[DFT-PBEsol] Ga3AlP3Sb (P3m1), +1.5% biaxial strain in the (10-10) plane: energy relative to the unstrained structure = 4.025 meV atom⁻¹, direction-averaged in-plane stress σip (positive for tension) = 2.137 GPa
[DFT (LDA)] CuPt-ordered GaInSb2: density of states within about 0.2 eV of the Fermi energy = 0.022 states/eV per atom